{"compound": "Pa2Sn2Se7", "space_group": "Imm2", "method": "r²SCAN+rVV10", "selenium 4p occupation number per atom": 4.3, "band center ε_4p − E_VBM of occupied Se states [eV]": -2.76}